compound; symmetry; case; theory; result
IrRh; #59; point defect Ir_{Rh}⁰, 32-atom cell; r2SCAN meta-GGA; DOS near E_F (about ±0.4 eV) 1.045 states/eV per atom
La3Ir2; R-3; Ba substituting for La (14-fold site), 1 in 18; TASK; DOS near E_F (about ±0.4 eV) 0.681 states/eV per atom
Mg5Si3; #69; point defect As_{Si} (5-fold site), 1 in 12; DFT (PBEsol); DOS near E_F (about ±0.4 eV) 0.333 states/eV per atom
Sr3TaGa2O9; #164; point defect Ge_{Ga}, 1 in 4; r2SCAN meta-GGA; DOS near E_F (about ±0.4 eV) 0.329 states/eV per atom
Ca3PdAg2; #123; -; DFT (PBEsol); DOS near E_F (about ±0.4 eV) 0.550 states/eV per atom
MoRh2Al; #123; point defect O_{i}⁰, 32-atom cell; DFT (PBEsol); DOS near E_F (about ±0.4 eV) 0.457 states/eV per atom
Pd12Au3Bi; #123; -; DFT (PBEsol); DOS near E_F (about ±0.4 eV) 1.113 states/eV per atom
La3InGa; #69; -; DFT-LDA; DOS near E_F (about ±0.4 eV) 0.862 states/eV per atom
Sc6IrAg5; C2/m; neutral Ir-on-Ag antisite (site 2 of 3), 36-atom cell; r2SCAN+rVV10; DOS near E_F (about ±0.4 eV) 0.698 states/eV per atom
TaVMn2Ir2Al2; P-4m2; neutral Al-on-Mn antisite, 32-atom cell; MS-PBEl; DOS near E_F (about ±0.4 eV) 0.484 states/eV per atom
Zr3Nb4N7; #8; -; vdW-DF3-opt2; DOS near E_F (about ±0.4 eV) 0.305 states/eV per atom
Ni2AgTe3; P-3m1; S substituting for Te, 1 in 18; DFT (PBEsol); DOS near E_F (about ±0.4 eV) 0.404 states/eV per atom
GdCd3; #194; -; DFT (PBEsol); "DOS near E_F (about ±0.4 eV) 1.073 states/eV per atom; spin polarization ratio near the Fermi energy -51.68 %; maximum local spin moment 7.098 μB"
Zr10AlSn5; #38; far pair; DFT (PBEsol); "DOS near E_F (about ±0.4 eV) 0.625 states/eV per atom; E(pair) − E(isolated defects) 0.036 eV"
HfMoSb; #139; -; HSE06 hybrid DFT; DOS near E_F (about ±0.4 eV) 0.186 states/eV per atom
Co5Pt3Pd2; #123; point defect Au_{Co} (next to 4 Co, 4 Pd and 4 Pt), 20% Au; DFT (PBEsol); "DOS near E_F (about ±0.4 eV) 1.091 states/eV per atom; spin polarization ratio near the Fermi energy -60.04 %; total magnetization of the cell 9.299 μB; maximum local spin moment 1.979 μB"
Hf2NbSb; #123; point defect Ta_{Nb}, 1 in 8; AM05; DOS near E_F (about ±0.4 eV) 0.686 states/eV per atom
Ta2Nb2TiC5; #160; point defect Zr_{Nb} (site 2 of 2), 1 in 8; DFT (PBEsol); DOS near E_F (about ±0.4 eV) 0.319 states/eV per atom
Sr2Mg3Ag2; #12; -; HSE06 hybrid DFT; DOS near E_F (about ±0.4 eV) 0.448 states/eV per atom
ordered VMoS2Te1.5Se0.5; #6; -; r2SCAN+D3(BJ); "DOS near E_F (about ±0.4 eV) 0.270 states/eV per atom; spin polarization ratio near the Fermi energy -15.00 %; maximum local spin moment 1.082 μB"
Hf3Co; Cmcm; neutral Hf vacancy (14-fold site), 24-atom cell; HSE12; DOS near E_F (about ±0.4 eV) 0.733 states/eV per atom
YFe4Ni8; #12; point defect V_{Fe}⁰, 26-atom cell; HSE06 hybrid DFT; "DOS near E_F (about ±0.4 eV) 0.234 states/eV per atom; spin polarization ratio near the Fermi energy 3.18 %; total magnetization of the cell 33.2 μB; maximum local spin moment 3.351 μB"
TiPd2; #139; point defect In_{Pd}, 1 in 18; DFT-LDA; DOS near E_F (about ±0.4 eV) 0.606 states/eV per atom
ScSi2; #15; -; DFT (PBEsol); DOS near E_F (about ±0.4 eV) 0.395 states/eV per atom
YB4; #127; point defect Ga_{B} (site 1 of 3), 1 in 32; mBEEF; DOS near E_F (about ±0.4 eV) 0.120 states/eV per atom
Au5In6Sb4; P1; Pb substituting for In (site 5 of 6), 1 in 12; r2SCAN-L; DOS near E_F (about ±0.4 eV) 0.378 states/eV per atom
FeCoSi; #189; point defect Rh_{Co}, 1 in 9; HSE06 hybrid DFT; "DOS near E_F (about ±0.4 eV) 0.271 states/eV per atom; spin polarization ratio near the Fermi energy -15.53 %; total magnetization of the cell 32.99 μB; maximum local spin moment 2.958 μB"
MgMo2Si2; P4/mbm; Ta substituting for Mo, 1 in 12; r2SCAN+SOC; DOS near E_F (about ±0.4 eV) 0.207 states/eV per atom
Cr3MoB4; #8; -; OFR2; DOS near E_F (about ±0.4 eV) 0.626 states/eV per atom
Sc3GaN; #221; point defect V_{N}⁰, 35-atom cell; r2SCAN+SOC; DOS near E_F (about ±0.4 eV) 0.564 states/eV per atom
CaMgY2; P4mm; Cd substituting for Ca, 1 in 8; r2SCAN+SOC; DOS near E_F (about ±0.4 eV) 1.198 states/eV per atom
Ti2Pd3Ag; P4mm; Cd substituting for Ag, 1 in 4; DFT (PBEsol); DOS near E_F (about ±0.4 eV) 0.567 states/eV per atom